crystal, space group, theory, magnetization M [Bohr magnetons per atom]
cubic indium phosphide, #216, HSE06+D3, 0.00
AgCuHgSnS₄, #82, DFT (r2SCAN), 0.00